Calculated properties

Crystal, Symmetry, Functional, D_calc [g cm⁻³], Formation energy with respect to competing phases [meV/atom], Cohesive energy (E_coh) [eV atom⁻¹]
AlF3·H2O, Cm, r²SCAN+rVV10, 2.48, 22, 4.66